Simulation summary

compound, space group, system, functional, remark, E_surf [J m-2]
In₂Al(010) slab, Fddd, 4.8-Å-thick slab, PET-MAD-S 1.6 (machine-learned potential), -, 0.55
Ga₂Al₂NP₃(010) slab, Cm, 7.3-Å-thick slab, r2SCAN+SOC, -, 0.80
Y₂ScTe₂(101) slab, P4/mbm, 12.4-Å-thick slab, DFT (r2SCAN), -, 0.86
ordered GaP₀.₅As₀.₅(110) slab, Pca2₁, 9.6-Å-thick slab, PET-OMat-S (machine-learned potential), -, 0.61
Ni₈Sb(001) slab, I4/mmm, 7.2-Å-thick slab, PET-OMat-S (machine-learned potential), -, 1.96
SrPtZn, P-62m, "(10-10) surface, 18.8 Å film", DFT (LDA), doubtful: it includes the strain energy of another functional's geometry, 0.98
AlB3As4, R3m, "(11-20) surface, 3.5 Å film", SG4, doubtful: it includes the strain energy of another functional's geometry, 0.77
CoNi(010) slab, Pnma, 7.9-Å-thick slab, DFT (r2SCAN), -, 2.28
Pb₃SnS₄(010) slab, C2/m, 6.2-Å-thick slab, MACE-MPA-0 (machine-learned potential), -, 0.41
BaHOBr(010) slab, Pnma, 6.5-Å-thick slab, HSEsol+SOC, doubtful: it includes the strain energy of another functional's geometry, 0.36
Ca2AuGa, Amm2, "(010) surface, 4.1 Å film", r2SCAN+SOC, -, 0.71
CsK₂Br₃(010) slab, Immm, 13.7-Å-thick slab, DFT (PBEsol), -, 0.09
U₂Co₂Al(100) slab, P4/mbm, 3.5-Å-thick slab, PBEsol+SOC, -, 2.32
CsPdCl₃(110) slab, Ibam, 8.3-Å-thick slab, HSE12+SOC, doubtful: it includes the strain energy of another functional's geometry, 0.13
Ti₄C₂SSe(11-20) slab, P-6m2, 6.4-Å-thick slab, DFT (PBEsol), -, 2.36
Nb5Te4, I4/m, "(101) surface, 6.8 Å film", DFT (LDA), doubtful: it includes the strain energy of another functional's geometry, 1.29
CaIrO₃(0001) slab, R-3, 4.8-Å-thick slab, DFT (PBEsol), -, 0.82
NbCo(001) slab, Pnma, 10.0-Å-thick slab, GAM, doubtful: it includes the strain energy of another functional's geometry, 2.73
VNiGe, Pnma, "(001) surface, 7.0 Å film", hybrid DFT (HSE06), doubtful: it includes the strain energy of another functional's geometry, 2.18
CaLa2Ni4Ga2, C2/m, "(010) surface, 8.3 Å film", BEEF-vdW, doubtful: it includes the strain energy of another functional's geometry, 1.15
YSc₄N₅(100) slab, I4/m, 7.2-Å-thick slab, PET-MAD-S 1.6+D3(BJ) (machine-learned potential), -, 2.08
ReB2-type WB2, P63/mmc, "(10-10) surface, 10.1 Å film", DFT (PBEsol), -, 3.49
NbAsO₅(100) slab, P4/n, 13.2-Å-thick slab, r2SCAN+D3(BJ)-ATM+SOC, doubtful: it includes the strain energy of another functional's geometry, 1.26
BaPt₄Si₄(001) slab, I4/m, 4.6-Å-thick slab, MS0, doubtful: it includes the strain energy of another functional's geometry, 1.15